Calculations on the reaction Si2H6(g) → SiH3* + SiH3* (dissociative adsorption) at the two atoms of one dimer (bare Si and bare Si) on H-precovered Si(001)-(2×1), reaction site excepted, with one P atom as the nearest non-bonded top-layer neighbour of like type (no H bonded to P, surface unit cell of 2.36 nm²) with r²SCAN+rVV10 yield a length of the shorter of the two new Si–Si bonds in the product of 2.34 Å and a length after reaction of the longer of the two Si-Si bonds formed of 2.34 Å.